Compound  Space group  experimental value  Method  Result
NH4CoPO4·H2O  Pmn21  density 2.66 g/cm³ (orthorhombic)  r2SCAN+U+rVV10  energy above the convex hull 0.0 meV atom⁻¹; crystal density 2.72 g/cm³
MgAl6O10  Cm  -  r2SCAN  energy above the convex hull 65 meV atom⁻¹; cohesive energy Ec 6.26 eV atom⁻¹; crystal density 3.61 g/cm³